{"formula": "ordered Al0.75In0.25Se", "sg": "Cm", "xc": "PET-OMat-S (machine-learned potential)", "remark": "doubtful: it includes the strain energy of another functional's geometry", "ΔE_mix vs. P63/mmc InSe and P63/mmc AlSe [meV atom⁻¹]": 5.162}
{"formula": "ordered Al0.125In0.875Se", "sg": "Cm", "xc": "PET-OMat-S (machine-learned potential)", "remark": "doubtful: it includes the strain energy of another functional's geometry", "ΔE_mix vs. P63/mmc InSe and P63/mmc AlSe [meV atom⁻¹]": 3.632}